Simulation summary

| Formula | Symmetry | System | Method | Remark | Result |
|---|---|---|---|---|---|
| KIrTe2 | P-3m1 | - | PET-OMAD-S (machine-learned potential) | - | bulk modulus B 49 GPa |
| Mg2CdC3N6 | C2/m | - | DFT (PBEsol) | - | direction-averaged optical dielectric constant 3.825; zero-frequency electronic refractive index (directional average) 1.956 |
| TiZrC | R-3m | - | DFT (PBEsol) | - | V/N 15 Å3/atom |
| MoCuAl2 | P4/mmm | - | DFT-LDA | without LO-TO splitting | top zone-centre optical mode 385 1/cm |
| ordered MgSi0.5Ge0.5P0.5Sb1.5 | P1 | - | optB86b-vdW | - | hole effective mass (harmonic mean over directions) 0.166 m_0; alloy formation enthalpy from the C2 parent compounds Mg2Si2PSb3 and Mg2Ge2PSb3 -0.716 meV/atom |
| HfTi2S5Se | P3m1 | keeping the HfZr2S5Se lattice | rVV10 | - | min. optical phonon freq. at Γ (imag. as negative) -95.41 1/cm |
| YSc2In3Se6 | C2/m | - | HSE06 hybrid DFT | - | calculated band gap 0.8 eV |
| In6N3PAs2 | P31m | at p = 4 GPa | DFT (PBEsol) | - | N(E) within ~0.4 eV of EF 0.151 states/eV per atom |
| ScInN2 | R-3m | - | DFT-LDA | - | heat of formation -1.1 eV/atom |
| Ge2Si3C3 | Pm | - | r2SCAN+SOC | - | N(E) within ~0.2 eV of EF 0.162 states/eV per atom |
| Ca2InCuP2 | P-6m2 | - | vdW-DF2 | doubtful: it relaxed to a cell whose proportions differ from the given one's by over 8% | N(E) within ~0.2 eV of EF 0.441 states/eV per atom |
| YScIn2N4 | P2/m | - | WC | - | calculated lowest direct band-gap energy E_dir 1.985 eV |
| TaNi5 | F-43m | -1.2% uniaxial strain along [111] | MVS | - | N(E) within ~0.2 eV of EF 0.747 states/eV per atom |
| LaFBr2 | P6_3/mmc | -1.5% uniaxial deformation along [11-20] | r2SCAN+D3(BJ) | - | min. optical phonon freq. at Γ (imag. as negative) 17.15 1/cm |
| cubic TiAl3 | - | - | WC | without LO-TO splitting | top zone-centre optical mode 350 1/cm |
| VNb3C2N2 | P4/mmm | - | rev-vdW-DF2 | - | N(E) within ~0.2 eV of EF 0.538 states/eV per atom |